Calculated properties

clean Ge(100)-p(2×2) with buckled dimers, surface Ge atom (bonded to 4 Ge, and to Ti of the adsorbate; 1.7 Å below the adsorbate-free surface's top heavy atom) beside the adsorbed product of the step TiCl4 → TiCl3* + Cl*, adsorbate coverage of 0.78 per nm²
functional: r²SCAN+rVV10
remark: the product may have lower forms
shortest Ge–Ge bond: 2.47 Å
largest bonded Ge–Ge distance: 2.53 Å
Ge(surface)-Ti(adsorbate) bond distance: 3.00 Å